First-principles data

1. magnesium beryllium boride (Mg5Be2B12) [#191]: DFT (PBE) ΔH_f -0.08 eV atom⁻¹